First-principles data

Compound  Symmetry  System  Functional  Remark  Result
m-HfO2  -  O_i-H_i pair, net spin 1 μB at charge 0 and 0 μB at charge -1  DFT (r2SCAN)  one charge is never the lowest (negative U); from an extrapolated curve; such barriers missed their lab check, and real ones can be far lower  ΔEb for e⁻ capture (Marcus), initial charge state 0 0.92 eV
zinc-blende GaAs  F-43m  Zn on Ga's site next to a vacancy of As, net spin 0 μB at charge +2 and 1 μB at charge +1  DD-r2SCAN  one charge is never the lowest (negative U); other motions may carry the capture; such barriers missed their lab check, and real ones can be far lower  ΔEb for e⁻ capture (Marcus), initial charge state +2 0.10 eV